DFT results

wurtzite MgO, applied [11-20]–[1-100] shear of +1.5% / GGA-PBEsol / lowest Γ-point phonon frequency excluding acoustic modes (imaginary reported as negative): 189.8 cm^-1 / ε<sub>∞</sub> (isotropic average): 3.011 / long-wavelength refractive index n<sub>∞</sub> averaged over polarisation directions: 1.735 [lab value: unstrained MgO (Fm-3m): electronic permittivity = 2.95 (square of refractive index), refractive index = 1.736 (mean index)]
AgAlCaLi (F-43m, cubic), under 2.5 GPa / PET-OMAD-S (machine-learned potential) / lowest Γ-point phonon frequency excluding acoustic modes (imaginary reported as negative): 124.2 cm^-1
MgO<sub>2</sub>Zn (R3m, rhombohedral), under biaxial strain of +3% in the (0001) plane / GGA-PBE / lowest Γ-point phonon frequency excluding acoustic modes (imaginary reported as negative): 127.4 cm^-1 / ε<sub>∞</sub> (isotropic average): 3.953
NiSi (Pmmn), at 12 GPa / GFN1-xTB (tight binding) (remark: doubtful: it relaxed to a cell whose proportions differ from the given one's by over 8%) / lowest Γ-point phonon frequency excluding acoustic modes (imaginary reported as negative): 125.5 cm^-1
2H-MoTe2 (P63/mmc), -2% uniaxial strain along [11-20] / r²SCAN+rVV10 / lowest Γ-point phonon frequency excluding acoustic modes (imaginary reported as negative): 23.31 cm^-1
MoN<sub>2</sub>W (Pmc2<sub>1</sub>, orthorhombic) / GGA-PBEsol / lowest Γ-point phonon frequency excluding acoustic modes (imaginary reported as negative): 74.32 cm^-1
AgMo (Cmmm, orthorhombic), uniaxial strain ∥ [001]: +2% / DFT-LDA / lowest Γ-point phonon frequency excluding acoustic modes (imaginary reported as negative): 68.90 cm^-1
Cd<sub>6</sub>S<sub>5</sub>Se (Cm, monoclinic) / MACE-MPA-0 (machine-learned potential) / lowest Γ-point phonon frequency excluding acoustic modes (imaginary reported as negative): 36.96 cm^-1
LaMgO<sub>4</sub>Y (I4mm, tetragonal) / MACE-MPA-0 (machine-learned potential) / lowest Γ-point phonon frequency excluding acoustic modes (imaginary reported as negative): -98.89 cm^-1
Cl<sub>4</sub>Cs<sub>2</sub>Fe (I4/mmm, tetragonal) / SevenNet-l3i5 (machine-learned potential) / lowest Γ-point phonon frequency excluding acoustic modes (imaginary reported as negative): -85.78 cm^-1
SeTe<sub>3</sub>Zn<sub>4</sub> (Pmm2, orthorhombic) / GGA-PBEsol / lowest Γ-point phonon frequency excluding acoustic modes (imaginary reported as negative): 46.34 cm^-1
cubic Li3Bi (Fm-3m), -2.25% uniaxial strain along [111], other dimensions held / PET-OMat-S (machine-learned potential) / lowest Γ-point phonon frequency excluding acoustic modes (imaginary reported as negative): 151.7 cm^-1